Computed values

formula	symmetry	system	method	remark	substitution energy [eV]
Cd<sub>2</sub>HgS<sub>3</sub>	Cm, no. 8	substitutional Cl impurity at the S site (ClS) (site 2 of 6), substitution level 1/18	PBEsol	-	0.16
Sc3NbO	R-3m	Ta substituting for Nb, 1 in 7	r2SCAN	-	0.30
BaMg2AgGa	I4mm	La substituting for Ba, 1 in 5	r2SCAN	-	-0.26
NiAs-type AlAs	P63/mmc	Si substituting for As, 1 in 36	r2SCAN+SOC	doubtful: it includes the strain energy of another functional's geometry	1.60
Yb3Si5	P31m	Ge substituting for Si (3-fold site), 1 in 15	HSE06	doubtful: it includes the strain energy of another functional's geometry	0.09
A15 V<sub>3</sub>Pd	-	substitutional Mo impurity at the vanadium site (Mo<sub>V</sub>), substitution level 1/24	PBEsol	-	0.33
Mn2Fe4PdNi5	P2/m	Co substituting for Mn, 1 in 4	PET-OMat-S (machine-learned potential)	-	-0.05
Ba<sub>3</sub>Ga<sub>2</sub>Al<sub>3</sub>	P6<sub>3</sub>/mmc, no. 194	substitutional La impurity at the Ba site (LaBa) (14-fold site), substitution level 1/12	r2SCAN	-	-0.58
GaAlAs2	P3m1	Pb substituting for Ga (site 1 of 3), 1 in 12	SCAN+rVV10	doubtful: it includes the strain energy of another functional's geometry	1.85
CaPd<sub>2</sub>Zn<sub>2</sub>	P4/mbm, no. 127	substitutional In impurity at the Pd site (InPd), substitution level 1/12	vdW-DF-cx	doubtful: it includes the strain energy of another functional's geometry	1.58
Sr<sub>3</sub>CaRu<sub>2</sub>O<sub>9</sub>	P2<sub>1</sub>/c, no. 14	substitutional Ba impurity at the Sr site (BaSr) (site 3 of 3), substitution level 1/12	MACE-MPA-0 (machine-learned potential)	not the ground state	0.25
TiGeN<sub>2</sub>O	Cc, no. 9	substitutional Al impurity at the Ge site (AlGe), substitution level 1/6	HSE06	-	-0.82